Simulation summary

At the rev-vdW-DF2//r2SCAN+rVV10 level, (cyclopentadienyl)tris(dimethylamido)hafnium adsorbed on OH/4H-SiC(0001) (one OH on every first-layer Si) (lateral cell area: 0.98 nm²) (remark: not checked against measurements; on the hexagonally stacked one of this polytype's two terraces) shows an E_ads of the molecule (negative = bound) of -0.64 eV. At the HSE06-D3(BJ)//r2SCAN+rVV10 level, the reaction N-H* + Ru(EtCp)2 → N-Ru(EtCp)* + EtCpH (Ru(EtCp)2 = bis(ethylcyclopentadienyl)ruthenium) at a full inhibitor layer of pinacolborane (bound by HBpin + H* → BC6H12O2* + H2; 1.7 per nm²) on a-Si3N4 surface bearing 4.3 NH2 groups and 4.3 NH groups per nm² (lateral cell area: 1.16 nm²) (remark: not checked against measurements; its edge-sharing tetrahedra may be unusually reactive; one patch of a glass that a learned potential made; the slab has a lower form) shows an apparent activation energy relative to the separated reactants of 2.05 eV, an energy barrier with respect to the adsorbed state of 2.83 eV, a shift of the transition-state energy by the inhibitor, inhibited less uninhibited surface, each at its best site of 0.37 eV, an energy of the adsorbed products relative to the separated reactants of 1.57 eV and a reaction energy from the separated reactants to the separated products of 2.67 eV. According to rev-vdW-DF2//r2SCAN+rVV10, the reaction Mo(CO)6 → Mo(CO)5* + CO* at a full inhibitor layer of 1-hexyne (bound by BuCCH → C6H9* + ½ H2; 5.6 per nm²) on clean TiN (100) facet (lateral cell area: 1.78 nm²) (remark: not checked against measurements; from a constrained structure, not a true saddle; the inhibitors move aside, over an unknown barrier) has an apparent activation energy relative to the separated reactants of 4.01 eV and a shift of the transition-state energy by the inhibitor, inhibited less uninhibited surface, each at its best site of 4.58 eV. According to HSE06-D3(BJ)//r2SCAN+rVV10, the reaction O-[C4H12NSi]* + Hf(OiPr)4 → O-Hf(OiPr)3* + [C4H12NSi]OiPr (Hf(OiPr)4 = tetraisopropoxohafnium) at a full inhibitor layer of bis(dimethylamino)dimethylsilane (bound by SiMe2(NMe2)2 + H* → SiC4H12N* + C2H7N; 1.7 per nm²) on a-HfO2 with a surface OH coverage of 6.7 per nm² (lateral cell area: 1.19 nm²) (remark: not checked against measurements; crowded by its periodic images; one patch of a glass that a learned potential made) has an energy barrier with respect to the adsorbed state of 2.21 eV. At the transition-state theory on HSE06-D3(BJ)//r2SCAN+rVV10 level, the reaction O-[C3H9Si]* + Y(MeCp)3 → O-Y(MeCp)2* + [C3H9Si]MeCp (Y(MeCp)3 = tris(methylcyclopentadienyl)yttrium) at a full inhibitor layer of (dimethylamino)trimethylsilane (bound by SiMe3(NMe2) + H* → SiC3H9* + C2H7N; 2.8 per nm²), less one molecule per cell, on a-SiO2 with a surface OH coverage of 4.1 per nm² (surface cell area 1.45 nm², p = 10 Pa) (remark: not checked against measurements; a higher saddle may lie on the way; from a constrained structure, not a true saddle; one patch of a glass that a learned potential made; the slab has a lower form; with estimated vibrations) shows a log10 of the net rate per site in s⁻¹ at 150 °C, ignoring competing reactions of -34.7, a log10 of the net rate per site in s⁻¹ at 250 °C, ignoring competing reactions of -28.7 and a log10 of the net rate per site in s⁻¹ at 350 °C, ignoring competing reactions of -24.6. According to transition-state theory on r2SCAN+rVV10 (no better than guessing on published processes), the initial uptake of tetrakis(tert-butoxo)hafnium with no inhibitor on bare Cu(111) versus 4H-SiC(0001), with one H on each top Si atom (precursor at 10 Pa) (remark: this method missed its lab check on sticking probabilities; first steps on ideal surfaces, not a film's selectivity; the limits are for a further step that takes 1 s or no time; this approach missed its lab check on selectivity; uptake on H-terminated SiC is rough) has a lower limit of log10 of the uptake rate on Cu(111) over that on H-terminated SiC at 350 °C of 19.9 and an upper limit of log₁₀ of R(Cu(111))/R(H-passivated SiC) at T = 350 °C of 23.5. According to transition-state theory on r2SCAN+rVV10, MoCl5 adsorbed on a full inhibitor layer of butanethiol (bound by BuSH → C4H9S* + ½ H2; 5.9 per nm²) on bare Cu(100) (1.01 nm² cell, gas at 10 Pa) (remark: not checked against measurements; each molecule is taken to wait as the bound ion; the adsorbed precursor is ionized, so this holds only at about one per cell; with estimated vibrations) has a log10 of the equilibrium fractional coverage by the intact molecule at 400 °C, ignoring reactions of -3.1. At the transition-state theory on rev-vdW-DF2//r2SCAN+rVV10 level, the reaction MoCl5 → MoCl4* + Cl* at a full inhibitor layer of imidazole (bound by imidazole → C3H3N2* + ½ H2; 6.1 per nm²), less one molecule per cell, on clean W(110) surface (surface cell area 1.48 nm², p = 10 Pa) (remark: not checked against measurements; each molecule is taken to wait as the bound ion; the adsorbed precursor is ionized, so this holds only at about one per cell; the inhibitors move aside, over an unknown barrier; the product can fall back, so it assumes a further step that takes 1 s; with estimated vibrations) shows a log10 of the net rate per site in s⁻¹ at 250 °C, ignoring competing reactions of -3.6, a log10 of the net rate per site in s⁻¹ at 400 °C, ignoring competing reactions of -3.0 and a log10 of the net rate per site in s⁻¹ at 550 °C, ignoring competing reactions of -2.6.